DFT results

According to HSE06-D3(BJ) on r2SCAN+rVV10 geometries, a bilayer of H-MoSTe (S-Mo-Te from the bottom) in AbA AbA stacking (stacking sequence read from the bottom up, capital letters denote anions) (remark: not checked against measurements; rough, as the gap is nearly or fully closed; sensitive to the layer spacing, which this method didn't relax) has an E − E(AbA BcB) of 159.88 meV per unit cell.

According to LDA, MoSSe bilayer halfway between AbA BcB and AbA CaC stacking, lower layer S-Mo-Se and upper layer Se-Mo-S from the bottom (under +4% biaxial strain, stacking listed bottom to top, anions in uppercase) (remark: not checked against measurements) has an E − E(AbA BcB) of 22.20 meV per unit cell and an interlayer separation measured between the facing planes of atoms of 3.156 Å.